Calculated properties

HSE06 run on monoclinic hafnia (space group P2₁/c), Si–N defect pair (Si_Hf–N_O), most stable configuration of each charge state (remark: the supercell may bias an open shell's anisotropy; not checked against measurements) finished: (+3/+2) charge transition level above the VBM at +1.5% hydrostatic volume change = 2.077 eV, defect level E(+3/+2) − E_v, (001) biaxial strain of -2% = 1.985 eV, ε(+3/+2) − E_VBM under [100] uniaxial stress at -1% strain = 2.092 eV
HSE06-D3(BJ)//r2SCAN+rVV10 with a ωB97M-V cluster correction run on a-SiO₂ (4.1 OH/nm²), etch step (*O)2SiF2 + H(g) → (*O)SiF2• + *OH (H• breaking the Si-O back bond, from the O side; once the site has reacted with 1 HF), initial bonds (Å) of one Si at the site: F 1.57, F 1.58, O 1.60, O 1.61, bond broken: 1.61 Å, cell area: 1.45 nm² (remark: not checked against measurements; one patch of a glass that a learned potential made; one site of one small amorphous model; the surface is metastable, as it has a lower form) finished: reactant adsorption energy (negative if bound) = 0.02 eV, E(product) − E(separated reactants) = 0.55 eV
r2SCAN ΔSCF on r2SCAN+rVV10 geometries run on O-precovered Ru(0001) (0.25 ML, hcp sites, 2×2), I atom (bonded to Hf) of intact adsorbed HfI4, coverage = 0.99/nm2 (remark: its lab check passed, but had no case like this; partly dissociated, with a bond stretched by over 18%; a bond of the surface opens) finished: I 3d5/2 core-level binding energy relative to E_F (calibrated against one experimental peak) = 619.15 eV
r²SCAN run on InGaZnO₄ in a low-density amorphous state at 5.24 g/cm³, 96 O atoms, non-defective cell, melt-quench realization 2 (remark: not checked against measurements; a learned potential made the glass) finished: initial-state ΔBE(O 1s), avg. of the 17 atoms bonded to 2 Ga + 1 Zn vs. avg. of all O = 0.04 eV, initial-state ΔBE(O 1s), avg. of the 4 atoms bonded to 1 Ga + 2 Zn vs. avg. of all O = -0.02 eV, initial-state ΔBE(O 1s), avg. of the 7 atoms bonded to 2 In + 1 Ga vs. avg. of all O = 0.10 eV, site-averaged initial-state O 1s core-electron binding energy (CEBE) shift in the 2 In + 1 Ga + 1 Zn coordination environment (7 sites, zero at the mean of all O) = 0.08 eV, initial-state ΔBE(O 1s), avg. of the 7 atoms bonded to 2 In + 1 Zn vs. avg. of all O = -0.37 eV, initial-state ΔBE(O 1s), avg. of the 10 atoms bonded to 2 In + 2 Zn vs. avg. of all O = -0.01 eV
r2SCAN+rVV10 run on Si(nPr)(OMe)3 adsorbed on TiN(111), with a full layer of O in the places of the next N, and H on one O in three, intact molecule, surface coverage 0.62 nm^-2 (remark: not checked against measurements; an idealized termination) finished: adsorption energy (negative if bound) = -1.21 eV